According to HSE06 at r2SCAN's lattice, a Ge dopant on a Zr site neighboring a C dopant on an O site in monoclinic ZrO$_2$ (charge +4, at a 3-fold site of O, C1 symmetry) has a mean separation of the defect's carbon atom from 2 neighbouring oxygen atoms of 1.263 angstrom.

According to r²SCAN, an O atom (bonded to 1 Ga and 2 Zn at 1.86 to 1.93 Å) in amorphous Ga-Zn oxide (Ga:Zn = 2:1) (defect-free, quenched sample 3) (remark: such values missed their lab check; a learned potential made the glass) has a C_Q(¹⁷O) of 4.13 MHz and a quadrupolar asymmetry of 0.84.

At the HSE06 on r2SCAN geometries level, an In atom (bonded to 5 O at 2.09 to 2.35 Å) in amorphous InZnO_x (In/Zn = 1/1) (defect-free, quenched sample 6) (remark: such values missed their lab check, which had only other elements; a learned potential made the glass) shows a C_Q(¹¹⁵In) of -137 MHz.

According to r2SCAN ΔSCF, a Ta dopant on a Hf site neighboring an Al dopant on a Hf site in HfZrO$_4$ (space group Pc) (polar orthorhombic phase, Hf and Zr in alternate (001) planes, charge 0, atom: Ta with 7 O at 1.93 to 2.25 Å, part of the defect) (remark: such values missed their lab check, which had only other elements; the frozen core may make Ta's shifts 10 to 20% too large) has a ΔE$_B$(Ta 4f) relative to Ta_Hf (q = +1) of -0.35 eV, an initial-state term of ΔE$_B$(Ta 4f) (reference: Ta on the Hf site, defect charge +1) of -0.38 eV and a final-state contribution to the Ta 4f core-level shift relative to Ta on the Hf site in charge state +1 of 0.03 eV.

At the r2SCAN+rVV10 on rev-vdW-DF2 geometries level, an ordered monolayer of the thiol C12H26S (R-SH → RS* + ½ H2, R = dodecyl) on bare (0001) surface of θ-TaN ending in an Ta layer (remark: not checked against measurements; the uncoated surface has a lower, rebuilt form; a small difference, which magnifies errors) shows an incremental reaction energy per added molecule (3.84 → 4.48 nm⁻², negative if exothermic) of -4.1 eV and an incremental reaction energy per added molecule (4.48 → 5.38 nm⁻², negative if exothermic) of -1.9 eV.

According to r2SCAN+rVV10, the band of the Mo-O stretch of O bonded to Hf and Mo (one mode per cell) at the reacting site after the step MoCl5 → MoCl4* + Cl* on bare (-111) surface of monoclinic HfO$_2$ (1.3 nm² cell) (remark: such values missed their lab check in r2SCAN+rVV10; the product may have lower forms) has a vibrational frequency in the harmonic approximation of 834 cm^-1.

At the B2GP-PLYP-D3(BJ)//ωB97X-D3(BJ) level, the gas-phase ion-pair formation e⁻ + As(NH2)(OtBu)2 → As(NH2)(OtBu)⁺ + OtBu⁻ + e⁻ (remark: not checked against measurements) shows a thermochemical threshold E$_{th}$(0 K) of 7.74 eV.

At the LAK on r2SCAN geometries level, Fd-3m Ge with [Be_Ge] = 1.4×10²¹ cm⁻³ (3.12% of lattice sites) (periodic array of neutral dopants, at the undoped r2SCAN lattice, no spin-orbit coupling, conduction band edge taken at L) (remark: the same calculation in HSE06 missed its lab check) shows a calculated change in E$_g$ with doping (host-like valence edge to host-like conduction edge) of -0.074 eV.

At the RPBE level, migration of Ta atoms through the bulk iridium lattice (remark: the same calculation in r2SCAN missed its lab check) shows an activation energy for diffusion (including any defect formation energy) of 4.11 eV.

At the HSE06 level, Br$_{\mathrm{i}}$ migration in α-CaF$_2$ (path: the lowest for long-range travel, charge +1) (remark: not checked against measurements) shows an activation barrier for hopping of 1.17 eV, a pressure derivative of the migration barrier, dE_m/dP of -2.7 Å^3, a dE_m/dε for in-plane biaxial strain, (001) plane (ε > 0 in tension, min. over orientations) of 19 meV/%, a rate of change of the diffusion barrier with equibiaxial tensile strain in the (001) plane, highest value over orientations of 24 meV/%, a lowest (signed) strain coefficient of the migration energy among orientations, under uniaxial tension along [110] of -27 meV/% and an upper limit over orientations of the slope of hopping barrier versus tensile strain, uniaxial loading along [110] of 40 meV/%.

According to r²SCAN, the H interstitial neighboring a Ga dopant on a Mg site in MgO (space group Fm-3m) (charge 0, C3v symmetry, local vibrational mode: the 2nd highest of 2, a bend or wag of H across its bond to Ga, 2-fold degenerate) has a mode kinetic energy fraction on the defect H of 0.90 and a fraction of the mode's kinetic energy on a nearby O atom of 0.03.

According to PBEsol ΔSCF on r2SCAN+rVV10 geometries, an O atom (in HO3; bonded to H and O) of reacted O3 (turned into HO3 (with H from the slab, on Ge)) on germanium (100) surface in the 2×1 reconstruction with one hydrogen atom bonded to each dimer atom (coverage 0.78 per nm²) (remark: other products may be lower; less sure, as electrons probably drifted into a level that the hole pulls down) has an O 1s BE (vs. E$_{vac}$ of the adsorbate-free surface, one-point calibration to experiment) of 537.62 eV.

According to r2SCAN+rVV10, the etch step (*O)SiF(CH3)2 + HCl(g) → *OH + SiClF(CH3)2(g) (HCl breaking the last Si-O back bond) on hydroxylated α-cristobalite SiO$_2$(101) (4.9 OH/nm², single silanols) (1.63 nm² cell) has a highest occupied orbital energy of the initial slab on the absolute vacuum scale of -7.69 eV, an E$_{LUMO}$ − E$_{vac}$ of the slab before reaction of -1.24 eV and an out-of-plane dipole change per cell at the transition state (relative to the surface before reaction, positive outwards) of -0.35 e Å.

According to optB86b-vdW on r2SCAN geometries, a Mg dopant on a Hf site in HfC (space group Fm-3m) (rich limits set by the pure elements or spontaneous vacancies, ignoring other compounds) (remark: not checked against measurements) has a solution energy of Mg under Hf-rich conditions, relative to bulk Mg of 3.88 eV and a solution energy of Mg under C-rich conditions, relative to bulk Mg of 2.46 eV.

According to rev-vdW-DF2, the reaction Ni(iPr-amd)2(g) + AlH(CH3)2(g) → NiAl(s) + HiPr-amd(g) + CH3CHCH2(g) + CH3CCH(g) + CH3CN(g) + HCN(g) + 5/2 H2(g) + CH4(g) (HiPr-amd: N,N'-diisopropylacetamidine, iPr-amd: N,N'-diisopropylacetamidinate) (remark: this method missed its lab check, putting depositions too far uphill) has an electronic energy change of the reaction, ΔE of 2.88 eV, a reaction free energy ΔG(T = 200 °C, p$_i$ = 1 bar for each gas) of -2.41 eV, a reaction free energy ΔG(T = 300 °C, p$_i$ = 1 bar for each gas) of -3.36 eV and a reaction free energy ΔG(T = 400 °C, p$_i$ = 1 bar for each gas) of -4.30 eV.

According to PBEsol on HSE06 geometries, a substitutional C impurity neighboring a substitutional Bi impurity in diamond cubic Si (charge 0, spin 1/2, about C3v symmetry) has a sum of Bi atomic spin populations of 0.08 electrons, a sum of C atomic spin populations of 0.21 electrons and a sum of Si atomic spin populations of 0.71 electrons.

At the HSE06 level, substitutional P_Si near the interface of Al$_2$O$_3$ with an Si(001) substrate (3.2 Å into the Si from interface 1, the upper (001) face of Si against Al2O3) (remark: one site in one model; shallow levels aren't counted; includes a wider rearrangement of the stack) shows a thermodynamically stable charge state across the entire band gap of Si of 1 e.

At the rev-vdW-DF2 with HSE06 band edges level, a Fe dopant on a Ta site in Aurivillius-phase SrBi$_2$Ta$_2$O$_9$ (space group Cmc2$_1$) (with the pure elements as reservoirs) (remark: not checked against measurements) shows a formation energy ΔE$_f$ with the Fermi level at the center of the bandgap of 7.28 eV and a defect charge state q (E$_F$ at midgap) of -1 e.

According to rev-vdW-DF2, the reaction SiHCl3* → SiCl3* + H* on Ru/Si-terminated CsCl-type RuSi(110) precovered with 14.4 Si per nm² (0.97 nm² cell) has a transition-state Si–H bond length for the bond being broken of 1.60 angstrom, a magnitude of the TS imaginary frequency with the slab atoms held fixed of 86 cm^-1, a net adsorbate charge at the transition state from Bader analysis of -0.38 e and a zero-point energy correction to the forward activation energy of -0.08 eV.

At the PBEsol level, In-Lu codoped zincblende AlN with 8.33% and 8.33% of the cations replaced, respectively (stress-free, one quasi-random Al40In4Lu4N48 cell) (remark: not checked against measurements) shows an E − E$_{wz}$ of 46.4 meV per formula unit.

According to r²SCAN, an O atom (bonded to 2 In and 1 Ga; to 3 In and 1 Ga without the defect; 3.39 Å from the defect) at interstitial H (charge +1; as a hydroxyl; nearest metals Ga at 2.4 Å, In at 2.6 Å, In at 2.7 Å, In at 2.8 Å and In at 3.1 Å) in amorphous InGaO_x (In/Ga = 3/1) (remark: such values missed their lab check; a learned potential made the glass) has a C_Q(¹⁷O) of 3.14 MHz and a quadrupolar asymmetry of 0.31.

At the RPBE on r2SCAN+rVV10 geometries level, a (001) slab of HfO$_2$ in the monoclinic P21/c phase between shorted Rh(110) capacitor plates (8 cation planes thick, clamped to the polar phase's lattice, twofold axis a along the polar phase's long axis, fcc Rh strained to fit the film, abrupt single-domain model) (remark: the same calculation in HSE06 missed its lab check) shows a two-interface average electron barrier Φ$_e$ of 1.58 eV and a Φ$_{Bp}$ (mean of top and bottom interfaces) of 2.65 eV.

At the r2SCAN+rVV10//rev-vdW-DF2 level, atomic F adsorbate on Si-terminated NbSi$_2$(10-12) with a preadsorbed Si density of 13.7 per nm² (1.53 nm² cell) (remark: the same calculation in rev-vdW-DF2 missed its lab check on clean surfaces; the surface itself rearranges; the layer has a lower arrangement that the search missed) shows a chemisorption or physisorption energy (negative if bound) of -5.45 eV and an adsorption energy penalty vs. the clean surface (positive = weaker binding) of -0.37 eV.

According to ωB97M-V//ωB97X-D3(BJ), the homogeneous gas reaction in which Ru(CH$_3$)$_2$Cl$_2$ and Al(CH$_3$)$_3$ swap ligands to yield Ru(CH$_3$)$_3$Cl and Al(CH$_3$)$_2$Cl (remark: not checked against measurements) has a TS enthalpy at 298 K vs. separated reactants (triplet path, step 2 of 2) of -92.3 kJ/mol.

According to ωB97M-V/SMD//B3LYP-D4, the oxidative attack of H$_2$O$_2$ on the Si–Si bond of Si(SiH$_3$)$_2$(OH)–SiH$_3$ (a cluster representing silicon) in water (4 further explicit waters, etchant at 1 mol/L, multistep oxidation) (remark: this method missed its lab check) has a ΔE‡_elec(gas) contribution to ΔG‡ (25 °C) of 36.8 kJ/mol, an implicit solvation contribution to the free energy barrier at 25 °C of -4.0 kJ/mol, a ZPE contribution to ΔG‡ at 25 °C of 1.8 kJ/mol, a thermal enthalpy contribution to the Gibbs free energy of activation at 25 °C of -2.9 kJ/mol and an entropic contribution (−TΔS‡) to the Gibbs free energy of activation at 25 °C of 60.3 kJ/mol.

According to ωB97M-V/SMD//B3LYP-D4, F⁻-induced Si–Si bond scission in the silicon model cluster SiH$_2$(SiH$_3$)–SiH$_3$ in water (6 further explicit waters, etchant at 1 mol/L, associative path) (remark: this method missed its lab check) has a Gibbs free energy barrier at 25 °C (largest rise from the reactants or any preceding minimum) of 100.3 kJ/mol, a base-10 logarithm of the per-bond Eyring rate in s⁻¹ at 25 °C and an etchant concentration of 1 mol L⁻¹ of -4.8 and a decimal logarithm of the second-order Eyring rate coefficient per bond in dm³ mol⁻¹ s⁻¹ at 25 °C and infinite dilution of -4.8.

According to LDA on r2SCAN+rVV10 geometries, a shorted FeCAP made of (001)-oriented Pca21 ZrO$_2$ and (111)-oriented, titanium-terminated TiN electrodes (8 cation planes thick, rock-salt TiN strained to fit the film, abrupt single-domain model, polarization counted from cubic fluorite, with 1/2 O removed and 1/2 F added for each outermost cation at its top interface) (remark: not checked against measurements) has an E$_{up}$ − E$_{down}$ per unit area of -0.16 J/m^2.

According to LAK on r2SCAN geometries, the nearest metal to an H on metal at an O vacancy holding two H (charge 0) in amorphous oxide with a metal composition of In:Ga:Zn = 1:3:2 (remark: such values missed their lab check; a learned potential made the glass) has a ⁶⁷Zn QCC magnitude (C_Q), avg. of 4 sites where the metal is Zn of 20.8 MHz, a lower end of the range of ⁶⁷Zn C_Q magnitudes across 4 sites occupied by zinc of 9.7 MHz, a ⁶⁷Zn C_Q magnitude (max of 4 Zn sites) of 38.8 MHz and a standard deviation (1σ) of the magnitude of the ⁶⁷Zn quadrupolar coupling constant C_Q over 4 Zn sites of 13.1 MHz.

According to RPBE ΔSCF on r2SCAN+rVV10 geometries, a Cl atom (in Cl3Zr; bonded to Zr, and to Ti of the surface; one of 3 alike) of the adsorbed product of the step ZrCl4 → ZrCl3* + Cl* on bare TiN(100) (coverage 0.86 per nm²) (remark: not checked against measurements; the product may have lower forms) has a BE(Cl 2p3/2) + Φ(adsorbate-free surface) − BE(Cl 2p3/2, Cl bonded to Zr in ZrCl$_4$ gas) of -3.75 eV.

At the r²SCAN level, ZnTe (F-43m) with Li on 3.12% of the Zn sites (5.6×10²⁰ cm⁻³) (periodic array of neutral dopants, at the undoped r2SCAN+rVV10 lattice, no spin-orbit coupling) (remark: not checked against measurements) shows a relative band velocity at E$_F$ (doped/undoped, with the dopant-array band-folding correction) of 0.97, an unfolded spectral weight at the Fermi level of 97 %, a contribution of lithium orbitals to the band on the Fermi surface (FS) of 0.4 % and a percentage contribution of the replaced atom to the undoped band at the Fermi level of 0.5 %.

According to r²SCAN, the Cu interstitial in zinc blende SiGe (an ordered alloy, net spin 0 μB at charge +1 and 1 μB at charge 0) (remark: such values missed their lab check) has a reorganisation energy λ for q = +1, starting at the q = 0 equilibrium geometry of 0.02 eV, a S$_{HR}$ in charge state +1, from the geometry of charge state 0 of 0.60, an effective vibrational energy ħΩ of the charge +1 state along the +1/0 configuration coordinate of 28 meV, a reorganisation energy λ for q = 0, starting at the q = +1 equilibrium geometry of 0.02 eV, a S$_{HR}$ in charge state 0, from the geometry of charge state +1 of 0.58 and an effective vibrational energy ħΩ of the charge 0 state along the +1/0 configuration coordinate of 28 meV.

According to rev-vdW-DF2, atomic nitrogen incorporated interstitially just below the (100)-oriented W surface (1.2 N atoms/nm², most stable site 2.15 to 4.3 Å deep) has a N height above the topmost atoms of the clean surface of -3.14 angstrom, a nearest-neighbor N–W distance of 1.94 angstrom and an atoms-in-molecules (AIM) charge of nitrogen of -1.53 e.